MACE-MPA-0 (machine-learned potential) run on TiAl3O6 (space group R3) (remark: without LO-TO splitting) finished: highest zone-center phonon frequency = 688 cm⁻¹